{"compound": "CaMg8O9", "space_group": "Immm", "method": "DFT (r2SCAN)", "heat of formation [eV/atom]": -2.95}
{"compound": "Ba2EuI4Cl2", "space_group": "C2/c", "method": "DFT (PBE)", "heat of formation [eV/atom]": -1.99}
{"compound": "LuRh3Pb2", "space_group": "P-3m1", "method": "DFT (r2SCAN)", "heat of formation [eV/atom]": -0.40}
{"compound": "tetragonal KAlF4", "space_group": "P4/mbm", "method": "DFT (PBE)", "heat of formation [eV/atom]": -3.33}
{"compound": "LiYCuZn", "space_group": "P4/nmm", "method": "DFT (r2SCAN)", "heat of formation [eV/atom]": -0.11}
{"compound": "Mg2Ag", "space_group": "Imma", "method": "DFT (r2SCAN)", "heat of formation [eV/atom]": -0.12}
{"compound": "LiMnCrCl6", "space_group": "P312", "method": "DFT (r2SCAN)", "heat of formation [eV/atom]": -1.66}
{"compound": "RhOsO4", "space_group": "Cmmm", "method": "DFT (r2SCAN)", "heat of formation [eV/atom]": -1.11}
{"compound": "PbFeO3", "space_group": "Pm-3m", "method": "DFT (r2SCAN)", "heat of formation [eV/atom]": -1.33}
{"compound": "Gd3Pd7P4", "space_group": "C2/m", "method": "DFT (r2SCAN)", "heat of formation [eV/atom]": -1.04}
{"compound": "BaMgSi", "space_group": "P4/nmm", "method": "DFT (PBE)", "heat of formation [eV/atom]": -0.41}
{"compound": "La3Fe2Ta2O12", "space_group": "P1", "method": "DFT (PBE)", "heat of formation [eV/atom]": -2.71}
{"compound": "Ba2Rh2IrB2", "space_group": "Cmcm", "method": "DFT (r2SCAN)", "heat of formation [eV/atom]": -0.37}
{"compound": "Na2As2Se3S", "space_group": "P1", "method": "DFT (r2SCAN)", "heat of formation [eV/atom]": -0.67}
{"compound": "Ag4Cr5S10", "space_group": "C2/m", "method": "r2SCAN+rVV10", "heat of formation [eV/atom]": -0.71}
{"compound": "VO", "space_group": "P6_3/mmc", "method": "r2SCAN+U", "heat of formation [eV/atom]": -2.10, "experiment": "VO (face-centred cubic, Fm-3m): formation enthalpy = -431.8 kJ/mol (298 K)"}
{"compound": "Rb2HgVCl6", "space_group": "P-3m1", "method": "r2SCAN+U", "heat of formation [eV/atom]": -1.62}
{"compound": "GdHfTa3C5", "space_group": "Cm", "method": "DFT (r2SCAN)", "heat of formation [eV/atom]": -0.69}
{"compound": "LiAl(CN2)2", "space_group": "R-3m", "method": "DFT (r2SCAN)", "heat of formation [eV/atom]": -0.58}
{"compound": "Tl3La2Cl15", "space_group": "R32", "method": "r2SCAN+rVV10", "heat of formation [eV/atom]": -1.57}
{"compound": "(PSCl3)(SCl3)(PCl6)", "space_group": "P3m1", "method": "r2SCAN+D4", "heat of formation [eV/atom]": -0.51}
{"compound": "TlNbF6", "space_group": "R-3", "method": "r2SCAN+rVV10", "heat of formation [eV/atom]": -3.12}
{"compound": "BaAg2", "space_group": "P6/mmm", "method": "DFT (r2SCAN)", "heat of formation [eV/atom]": -0.29}
{"compound": "Li2TeO4", "space_group": "Imma", "method": "r2SCAN+rVV10", "heat of formation [eV/atom]": -1.68}
{"compound": "K2FeTcS4", "space_group": "P4222", "method": "r2SCAN+rVV10", "heat of formation [eV/atom]": -0.90}
{"compound": "Lu3O4Cl", "space_group": "R-3m", "method": "hybrid DFT (HSE06)", "heat of formation [eV/atom]": -3.40}
{"compound": "MnCo4Ga2Al", "space_group": "I4/mmm", "method": "DFT (r2SCAN)", "heat of formation [eV/atom]": -0.26}
{"compound": "Cu3I4", "space_group": "P-43m", "method": "r2SCAN+D3", "heat of formation [eV/atom]": -0.20}
{"compound": "Li2CdSn", "space_group": "Fm-3m", "method": "DFT (r2SCAN)", "heat of formation [eV/atom]": -0.32}
{"compound": "Li3MgTaO5", "space_group": "P-1", "method": "DFT (r2SCAN)", "heat of formation [eV/atom]": -2.77}
{"compound": "Cs2KCoI6", "space_group": "Fm-3m", "method": "DFT (r2SCAN)", "heat of formation [eV/atom]": -1.07}
{"compound": "MgOsN2", "space_group": "I-42d", "system": "without spin polarization", "method": "DFT (r2SCAN)", "heat of formation [eV/atom]": -0.09}